Calculated properties

At the TASK on r2SCAN geometries level, silicon (space group Fd-3m) substitutionally doped with carbon to 9.2×10²⁰ atoms/cm³ (1.85 atomic percent) (periodic charge-neutral doping, pristine r2SCAN lattice constants, SOC not included) (remark: not checked against measurements) shows a free-carrier-to-dopant ratio n_free/N_dop (carriers in host bands) of 0.00.